We ran r2SCAN on CrMnPt6 (space group P4/mmm, #123) ((110) biaxial strain, ε = -2%) and found that its strain normal to the (110) plane is 2.243 %.